According to r²SCAN+rVV10, the reaction La-O-H* + SiH3(NiPr2) → La-O-SiH3* + HNiPr2 (next cycle's ligand exchange; following O-H* + LaCp3 → O-La(C5H5)2* + CpH and then O-La(C5H5)2* + H2O → O-La(C5H5)(OH)* + CpH and then O-La(C5H5)(OH)* + H2O → O-La(OH)2* + CpH; the grafted La is bonded to two O and two OH of the surface) on (101) surface of α-cristobalite SiO$_{2}$ with 4.9 Q³ silanols per nm² (1.63 nm² cell) (remark: not checked against measurements; the reference surface relaxed to a lower form; the starting fragment isn't quite the equation's) has a reactant adsorption energy (negative if bound) of -1.14 eV, an E$_{rxn}$ (non-interacting reactants to non-interacting products) of -0.54 eV, a reaction energy from separated reactants to separated products at the most favorable site found of -0.67 eV, a reaction energy ΔE from non-interacting reactants to adsorbed products, desorption not included of -1.30 eV and a ΔE for desorption of the volatile product of 0.76 eV.